First-principles data

Formula & Space group & Functional & Remark & Energy of formation [eV per atom] \\
\hline
VRu$_4$HfN$_6$ & P3m1, No. 156 & N12 & - & 0.1 \\
In$_3$AlCuAg & I2$_1$2$_1$2$_1$, No. 24 & rev-vdW-DF2 & doubtful: it includes the strain energy of another functional's geometry & 0.0 \\
Co$_2$MoTa$_3$ & Fmm2, No. 42 & HSE & doubtful: it includes the strain energy of another functional's geometry & 0.0 \\
NbLaS$_4$ & C2/c, No. 15 & MS2 & doubtful: it includes the strain energy of another functional's geometry & -1.5 \\
CrVO4-type VInO$_4$ & - & GGA-PBEsol & - & -2.1 \\
Ta$_2$AlScO$_8$ & P2/m, No. 10 & r²SCAN & - & -3.3 \\
ZrHf$_2$Sc$_3$P$_6$ & C2/m, No. 12 & GGA-PBEsol & - & -1.5 \\
Ca$_2$N$_2$Cl & C2/c, No. 15 & PET-OMAD-S (machine-learned potential) & - & -1.3 \\
Ga$_7$P$_2$As$_3$Sb$_2$ & R3m, No. 160 & vdW-DF2 & doubtful: it includes the strain energy of another functional's geometry & -0.2 \\
SnIrZrLi & F-43m, No. 216 & RPA@r2SCAN & - & -0.8 \\
TiRhPdCu & Pmmm & PET-OMat-S (machine-learned potential) & - & -0.6 \\
Au2AgZn & P4mm & r²SCAN & - & -0.1 \\
Sc$_4$PTe$_4$ & C2/m, No. 12 & r²SCAN & - & -1.5 \\
CuScSe$_2$ & P-42$_1$m, No. 113 & HSE & - & -1.3 \\
Cu$_2$SbTe & Amm2, No. 38 & HSE & - & 0.0 \\
ZnFr$_2$F$_4$ & I4/mmm, No. 139 & SCAN+rVV10 & - & -2.8 \\